* Ba2HfTe4 (P21/m), neutral Hf vacancy, 28-atom cell: r2SCAN (remark: doubtful) maximum spin magnetic moment on a single atom 0.653 Bohr magnetons
* Ge3C4 (Cm), substitutional silicon on the germanium site (site 4 of 6), 1 of 18 replaced: r2SCAN lattice parameter a 14.62 Å, cell length b 2.703 Å, c lattice constant 10.67 Å, mean separation between the doped site and its nearest neighbour (NN) 2.015 Å, relative change in volume per atom -0.352 %
* Sr2Pd4CuSn3 (P-4m2), In substituting for Pd (site 1 of 3), 1 in 16: r²SCAN+D3(BJ)-ATM electronic DOS in a window of about ±0.4 eV centered on the Fermi energy 0.474 states/eV per atom
* MnGa2S2Se2 (C2): r2SCAN maximum spin magnetic moment on a single atom 4.367 Bohr magnetons
* (10-10) AlNbTi surface (P63/mmc), slab thickness = 7.9 Å: r2SCAN surface formation energy 2.5 J m-2
* La2YLuO6 (R3), neutral O interstitial, 30-atom cell: HSE06 theoretical largest energy gap near the Fermi level 5.597 eV, theoretical E_LUMO − E_HOMO 5.597 eV
* V4MgO10 (Amm2), substitutional chromium on the vanadium site (8-fold site), 25% Cr substitution: LAK electronic DOS in a window of about ±0.4 eV centered on the Fermi energy 0.151 states/eV per atom, spin polarization around the Fermi energy 93.96 %, net μ_spin per cell 3 Bohr magnetons, maximum spin magnetic moment on a single atom 1.333 Bohr magnetons
* Sb2AsTe2 (C2/m): LDA electronic DOS in a window of about ±0.4 eV centered on the Fermi energy 0.264 states/eV per atom
* (100) TaHfSi surface (P4/nmm), slab thickness = 5.7 Å: r2SCAN mean nearest-neighbour distance 2.686 Å, slab thickness between the outermost nuclei 3.978 Å, minimum distance between any two atoms 2.655 Å
* FeWNb14 (P4/mmm), neutral niobium-site vacancy (site 5 of 5), relative to the pure elements, supercell of 32 atoms: PBEsol E_form 3.2 eV
* (100) Pd2Ca2Sr surface (P4/mbm), slab thickness = 7.9 Å: WC (remark: doubtful: it includes the strain energy of another functional's geometry) surface formation energy 0.8 J m-2
* (100) AgPt5 surface (Cmmm), slab thickness = 7.9 Å: WC electronic DOS in a window of about ±0.2 eV centered on the Fermi energy 1.364 states/eV per atom